Crystal & Symmetry & System & Method & Remark & Result & lab value \\
\hline
La$_3$LuTe$_2$SeS & Pm & - & PET-OMAD-S (machine-learned potential) & - & bulk modulus 63 GPa & - \\
Ac$_2$SiBr$_2$ & - & neutral Br vacancy in a sheet, 35-atom supercell & HSE & doubtful & net spin moment of the cell 1 μB & - \\
karrooite (MgTi2O5) & Cmcm & Si substituting for O (next to 2 Mg and 2 Ti), 1 in 30 & HSE & - & calculated widest gap near the Fermi level 2.379 eV; calculated gap between filled and empty levels 1.349 eV; net spin moment of the cell 2 μB; largest spin moment on one atom 0.745 μB & undoped MgTi2O5 (pseudobrookite, Cmcm): band gap 3.4 eV \\
Sc$_3$Rh$_4$Ga & R$\bar{3}$m & Si on the Ga site, 1 in every 4 substituted & r²SCAN & - & substitution energy 0.15 eV & - \\
AgAl$_6$ & R$\bar{3}$m & Pb on the Ag site, 1 in every 4 substituted & HSE & - & density of states within about 0.4 eV of the Fermi level 0.317 states/eV per atom & - \\
MgSc$_2$Br$_6$ & C2/m & neutral Sc vacancy, relative to the pure elements, supercell of 27 atoms & PET-OMAD-S (machine-learned potential) & doubtful: it includes the strain energy of another functional's geometry & formation energy 0.61 eV & - \\
ordered SnS$_{0.25}$Se$_{1.75}$ & Cm & - & LDA & doubtful & mean electron effective mass 0.32 m_e & - \\
ordered Sn$_{0.4375}$Ge$_{0.5625}$ & P3m1 & neutral Ge vacancy (site 9 of 9), 48-atom supercell & r²SCAN & - & mean outward shift of the defect site's first shell of neighbours -0.394 Å; largest shift of a host atom 0.430 Å & - \\
cubic pyrochlore lead pyrotantalate & - & - & MACE-MPA-0+D3(BJ) (machine-learned potential) & - & formation energy -2.46 eV/atom & - \\
Ba$_2$ZrRuO$_6$ & I4/mmm & F on the O site, 1 in every 18 substituted & LDA & doubtful: it includes the strain energy of another functional's geometry & substitution energy -0.62 eV & - \\
SnSi$_3$C$_2$Ge$_2$ & P3m1 & - & GFN1-xTB (tight binding) & - & density of states within about 0.4 eV of the Fermi level 0.098 states/eV per atom & - \\
V$_3$Te$_2$ & I4/mmm & - & rVV10 & - & density of states within about 0.2 eV of the Fermi level 0.803 states/eV per atom; shear modulus (Hill average) 25.92 GPa; Young's modulus (Hill average) 67.77 GPa; elastic constant C11 155.4 GPa; elastic constant C12 68.34 GPa; elastic constant C13 19.28 GPa & - \\
TaIr2Ga & I4/mmm & (100) surface, 4.0 Å film & GGA-PBEsol & - & surface energy 2.69 J/m2 & - \\
silver(I) chloride & R3m & (11$\bar{2}$0) face, thickness t = 10.4 Å & r²SCAN & - & calculated smallest direct gap 2.015 eV & bulk AgCl (Fm-3m): smallest direct gap 5.15 eV (single crystal, direct transition at zone centre) \\
Cd$_6$S$_5$Se & Cm & neutral S vacancy (site 2 of 5), 36-atom supercell & HSE06@PBE & - & calculated widest gap near the Fermi level 2.394 eV; calculated gap between filled and empty levels 2.394 eV & - \\
Y$_2$I$_3$ & C2/m & Zr on the Y site (9-fold site), 1 in every 12 substituted & r²SCAN+D3(BJ) & - & net spin moment of the cell 1 μB; largest spin moment on one atom 0.940 μB & - \\
Ta$_4$AlSi & I422 & (100) face, thickness t = 12.4 Å & LDA & doubtful: it includes the strain energy of another functional's geometry & surface energy 3.21 J/m2 & - \\
Nb$_4$CuGaC$_2$ & P$\bar{6}$m2 & (11$\bar{2}$0) face, thickness t = 6.2 Å & GGA-PBEsol & - & work function 3.51 eV & - \\
C14 TaV$_2$ & - & (10$\bar{1}$0) face, thickness t = 4.4 Å & HSE & - & calculated band gap 0.00 eV & bulk TaV2 (C14, P63/mmc): band gap 0 eV (a metal, no gap) \\
LuNi & Pnma & - & MACE-MPA-0 (machine-learned potential) & - & volume 18.8 Å³/atom & - \\
In5Ga2As2Sb5 & R3m & neutral Sb vacancy (site 3 of 5), 42-atom cell, from the pure elements & HSE & doubtful: it includes the strain energy of another functional's geometry & formation energy 2.43 eV & - \\
Ta$_3$Nb$_4$Mo & Im$\bar{3}$m & - & PET-OMat-S (machine-learned potential) & - & volume 17.9 Å³/atom & - \\
La$_3$CoAl$_3$Si$_2$ & - & (10-10) film, ~12 Å thick, indexed on the ordered crystal's axes & GGA-PBEsol & - & density of states within about 0.2 eV of the Fermi level 0.601 states/eV per atom & - \\
stannite Cu$_2$ZnGeTe$_4$ & - & vanadium on the Ge site, 1 in every 5 substituted & PET-OMat-S+D3(BJ) (machine-learned potential) & - & substitution energy 0.41 eV & - \\
BeCd$_2$HgTe$_4$ & I$\bar{4}$2m & - & MS2 & - & volume 30.8 Å³/atom & - \\
Zn$_3$Al$_3$Ga$_2$ & R$\bar{3}$m & - & r²SCAN+D3(BJ) & doubtful: it includes the strain energy of another functional's geometry & formation energy 0.07 eV/atom & - \\
ordered HfGa$_{0.5}$Al$_{1.5}$ & R$\bar{3}$m & Zr on the Hf site, 1 in every 8 substituted & PET-OMat-S (machine-learned potential) & - & substitution energy -0.32 eV & - \\
Fe$_3$Co$_5$Ni$_2$ & Cm & Ru on the Fe site (site 1 of 3), 1 in every 9 substituted & r²SCAN & - & density of states within about 0.4 eV of the Fermi level 0.864 states/eV per atom; spin polarisation near the Fermi level -63.40 %; net spin moment of the cell 52.52 μB; largest spin moment on one atom 2.771 μB & - \\
Pb$_5$CdS$_3$Se$_3$ & Pmm2 & N on the S site (site 1 of 3), 1 in every 6 substituted & HSE & - & substitution energy 4.16 eV & - \\
TaMoS$_2$Se$_2$ & P3m1 & - & r²SCAN+D3(BJ) & - & lattice constant a 3.312 Å; lattice constant c 25.21 Å & - \\
brownmillerite-type C2A & - & Ti on the Al site (4-fold site), 1 in every 8 substituted & r²SCAN+rVV10 & - & net spin moment of the cell 1 μB; largest spin moment on one atom 0.610 μB & - \\
Sn2HfF8 & C2/m & sheet, 2 layers & HISS & doubtful & hole mass (harmonic mean over directions) 2.188 m_e & - \\